Computed values

Calculations on hexagonal WB4 (tungsten tetraboride) (P6_3/mmc, hexagonal) with r2SCAN+rVV10 yield a single-crystal elastic constant C33 of 1025 GPa, a single-crystal elastic constant C44 of 178 GPa and a single-crystal elastic constant C66 of 233 GPa.